DFT results

Compound, Space group, System, Functional, Length of the most stretched W–Se bond at 5.2% shear strain [angstrom], Length of the most stretched W–Se bond at 6.1% shear strain [angstrom], Length of the most stretched W–Se bond at 7% shear strain [angstrom], Length of the most stretched W–Se bond at 10.5% shear strain [angstrom]
WSe₂, #194, "2H phase, sheared along [1-100] on (0001), remaining stresses zero", r2SCAN+rVV10, 2.534, 2.533, 2.533, 2.531